{"compound": "amorphous InGaZnO4 with 6.9 OH per nm²", "system": "reaction O-H* + InCl3 → O-InCl2* + HCl (first ligand exchange), 1.16 nm² cell", "method": "r²SCAN+rVV10", "remark": "one patch of a glass that a learned potential made", "pre-reaction HOMO level of the slab relative to E_vac [eV]": -5.86, "lowest unoccupied energy level of the starting slab with respect to vacuum [eV]": -3.99, "surface-normal dipole of the simulation cell at the TS minus that of the surface before reaction (positive outwards) [e Å]": -0.50}
{"compound": "Ruddlesden-Popper Ba3Zr2O7", "system": "(001) film at -2% biaxial strain, space group Ccce, the ideal Ruddlesden-Popper cell's axes a ≤ b", "method": "DFT-PBEsol", "remark": "the same calculation in r2SCAN+rVV10 missed its lab check; r2SCAN+rVV10 missed a lab check of how strain shifts anatase's soft mode", "frequency of the soft mode polarized along a [cm-1]": 115, "frequency of the soft mode polarized along b [cm-1]": 115, "soft-mode wavenumber along c [cm-1]": 146, "proportion of the ionic dielectric response along a arising from the soft phonon": 0.20, "soft-mode dielectric strength normalised to the sum over all polar phonons (E ∥ b)": 0.20, "fractional soft-mode contribution to ε_ion along c": 0.24}
{"compound": "amorphous ternary oxide containing indium and gallium in a mole ratio of 3 to 1", "system": "O atom (bonded to 2 In and 1 Ga at 1.78 to 2.11 Å), defect-free, quenched sample 4", "method": "r²SCAN with semicore states", "remark": "such values missed their lab check; a learned potential made the glass", "¹⁷O quadrupole coupling constant (C_Q) [MHz]": 4.81}
{"compound": "gas-phase dissociative ionization e⁻ + ZnMe(OAc) → Zn(OAc)⁺ + CH3 + 2 e⁻", "method": "PBE0-D3(BJ)//ωB97X-D3(BJ)", "remark": "not checked against measurements", "thermodynamic threshold (T = 0 K) [eV]": 11.04}
{"compound": "B diffusion into the Ta(110) surface", "system": "1.6 B atoms/nm², from its most stable site on the surface to that up to 2.15 Å deep", "method": "RPBE + harmonic transition-state theory on rescaled rev-vdW-DF2 geometries and vibrations", "remark": "not checked against measurements", "lg(k/s⁻¹) at 200 °C": 2.3, "lg(k/s⁻¹) at 300 °C": 4.2, "lg(k/s⁻¹) at 400 °C": 5.5}
{"compound": "Au", "space_group": "Fm-3m", "system": "free-standing 3.06 nm thick (110) film, 21 atomic layers, 300 K, current along [1-10]", "method": "DFT-r2SCAN", "remark": "not checked against measurements", "ballistic Landauer conductance per width [G₀/nm]": 36.2, "area-specific ballistic conductance G_bal/A [×10¹⁵ S/m²]": 0.915, "ballistic conductance per unit area relative to bulk": 1.01, "conductivity ratio σ/σ_bulk assuming equal, constant relaxation times": 0.968}
{"compound": "ligand exchange [Cu(H2O)4]⁺ + C2H3N → [Cu(C2H3N)(H2O)3]⁺ + H2O in water", "system": "ligand, in any protonation state: acetonitrile", "method": "DLPNO-CCSD(T)/CBS//B3LYP-D4 plus ωB97M-V/SMD solvation with no outer waters", "remark": "the same calculation in ωB97M-V/SMD missed its lab check; the method's mean absolute error on like measurements is 9.5 log units", "log10 K_assoc at T = 25 °C": 4.8}
{"compound": "W-doped SnO2 (P42/mnm, 2.08% of Sn sites substituted, 5.7×10²⁰ cm⁻³)", "system": "periodic array of neutral dopants, at the undoped r2SCAN lattice, no spin-orbit coupling", "method": "LAK on r²SCAN geometries", "remark": "not checked against measurements", "mean energy of the second-lowest majority-spin W d level in the conduction band (above the valence band edge) [eV]": 3.39, "bottom of the second-lowest majority-spin W d level in the conduction band (above the valence band edge) [eV]": 3.24, "top of the second-lowest majority-spin W d level in the conduction band (above the valence band edge) [eV]": 3.47, "filling of the second-lowest majority-spin W d level in the conduction band [%]": 0.0, "share on W of the second-lowest majority-spin W d level in the conduction band [%]": 71}
{"compound": "NTa", "space_group": "P-6m2", "system": "F trapped at a vacancy of Ta, F next to 2 Ta and 4 N, including the vacancy's formation, F taken from F2 gas, removed Ta referred to the pure element", "method": "PBEsol on rescaled r²SCAN geometries", "remark": "not checked against measurements", "E_sol (no ZPE) [eV]": 1.45, "zero-point-corrected dissolution energy (zero-point term from r²SCAN) [eV]": 1.51}
{"compound": "gas-phase DEA reaction SiHCl2I + e⁻ → SiCl2I⁻ + H", "method": "ωB97M-V//ωB97X-D3(BJ)", "remark": "not checked against measurements", "thermodynamic threshold (T = 0 K) [eV]": 0.62}
{"compound": "formation of SiHCl2SiHI2 from SiH2I2 and SiCl2 via gas-phase insertion", "method": "r²SCAN-D4//ωB97X-D3(BJ)", "remark": "the same calculation in ωB97M-V missed its lab check on activation energies", "enthalpic barrier at 298 K from infinitely separated reactants along the singlet reaction path [kJ mol⁻¹]": 35.6}
{"compound": "α-cristobalite SiO2(101) surface with 4.9 single silanol groups per nm²", "system": "Al atom (in AlClH2N; bonded to N and Cl, and to 2 O of the surface) of the adsorbed product of the step O-AlCl2* + NH3 → O-AlCl(NH2)* + HCl (earlier: AlCl3 monomer binds at O-H and loses Cl as HCl), coverage 0.61 per nm²", "method": "r²SCAN+rVV10", "remark": "the product may have lower forms", "d(Al–N) [Å]": 1.82, "d(Al–Cl) [Å]": 2.14, "shortest adsorbate–surface Al–O distance [Å]": 1.71, "maximum Al–O bond distance to the substrate [Å]": 1.93, "z − z(top heavy atom of the adsorbate-free surface) [Å]": 0.8}
{"compound": "single gas-phase pair of neutral F and La atoms", "system": "lowest electronic state found, the interaction energy over the bare nuclei's repulsion", "method": "scalar-relativistic r²SCAN", "remark": "not checked against measurements", "V(r)/[Z₁Z₂e²/(4πε₀r)] at a separation of 0.6 Å": 0.0444, "V(r)/[Z₁Z₂e²/(4πε₀r)] at a separation of 0.7 Å": 0.0316}
{"compound": "gas-phase dissociative electron attachment e⁻ + LaH(NHMe)2 → La(NHMe)2⁻ + H", "method": "B2GP-PLYP-D3(BJ)//ωB97X-D3(BJ)", "remark": "not checked against measurements", "thermodynamic threshold (T = 0 K) [eV]": 2.16}
{"compound": "bare (0001) face of beta-Si3N4", "system": "C atom (in C2H5Zn; bonded to 3 H and C) of reacted ZnEt2 (split into C2H5Zn (on N and Si) and C2H5 (on Si)), coverage 0.67 per nm²", "method": "HSE06 ΔSCF on r²SCAN+rVV10 geometries", "remark": "not checked against measurements; the surface is metastable, as it has a lower form; other products may be lower", "core-level C 1s binding-energy shift (relative to C bonded to 3 H and C in gaseous ZnEt2) [eV]": -0.08}
{"compound": "Ir", "space_group": "Fm-3m", "system": "Ca on Ir's site at the top of the slip by 1/6[11-2] on (111)", "method": "RPBE on r²SCAN geometries", "remark": "not checked against measurements", "ΔE_seg (site adjacent to the fault plane, nearest position, negative = segregation favored) [eV]": -0.388}